Computed values

Formula & Symmetry & System & experiment & Theory & Remark & Result \\
\hline
KCd4As3 (10-11) surface & No. 166 & top layer a half layer of K, then Cd & - & r2SCAN+rVV10 & - & change in distance of the outermost K atoms from the slab midplane on relaxation 0.20 angstrom \\
MnU2N3 & Immm & (001) surface, ending in N over U & - & r2SCAN meta-GGA & - & change in distance of the outermost N atoms from the slab midplane on relaxation -0.01 angstrom \\
La2MgZnTe5 & Cmc21 & Li on Mg's site & - & r2SCAN+rVV10 with HSE06 band edges & - & (0/1-) thermodynamic transition level above the valence band edge 0.02 eV; (0/1-) thermodynamic transition level below the conduction band edge 1.36 eV \\
GaAl7N8 & No. 8 & Al vacancy defect (Vac(Al)), site 4b at 0.33 0.25 0.17, in the growth that favours it most & - & r2SCAN with HSE06 band edges & further charges may be stable & formation energy (EF = Eg/2) 6.63 eV \\
BaSeF (10-1) surface & No. 12 & top layer Ba, then Se & - & r2SCAN+rVV10 & - & direction-averaged surface stress (tensile positive) 0.2 N/m \\
GaAlN2 & No. 122 & N vacancy defect (Vac(N)) & - & HSE06 hybrid DFT & - & (0/1-) thermodynamic transition level above the valence band edge 3.88 eV; (0/1-) thermodynamic transition level below the conduction band edge 0.35 eV \\
cubic Laves phase ScAl2 (110) surface & - & top layer a half layer of Al, then ScAl & - & r2SCAN meta-GGA & - & work function 4.16 eV \\
Ag2ZnSiO4 (010) surface & No. 7 & top layer O, then AgZnO, from the bulk band edges & - & HSE06 hybrid DFT & - & VBM depth below vacuum 6.88 eV \\
Y10Sn3Sb3 (10-11) surface & No. 189 & top layer a half layer of YSn, then Y & - & r2SCAN meta-GGA & - & direction-averaged surface stress (tensile positive) 0.5 N/m \\
alpha-Y2TiO5 & - & H at an interstitial site (H(i)) & - & HSE06 hybrid DFT & - & (1+/1-) thermodynamic transition level above the valence band edge 3.76 eV; (1+/1-) thermodynamic transition level below the conduction band edge 1.43 eV \\
6H-ZnS & - & Cu at the Zn position (Cu(Zn)), site 2b at 1/3 2/3 0.83 & ZnS (phase not stated): defect level above the valence band 1.15 eV (for Cu, singly charged activator (acceptor), optical), defect level above the valence band 1250 meV (for Cu, acceptor) & HSE06 hybrid DFT & - & (0/1-) thermodynamic transition level above the valence band edge 1.05 eV; (0/1-) thermodynamic transition level below the conduction band edge 2.35 eV \\
KSn(C2O4)F (111) surface & No. 14 & top layer Sn, then a half layer of O, O, F and K, from the bulk band edges & - & HSE06 hybrid DFT & - & CBM depth below vacuum 2.49 eV \\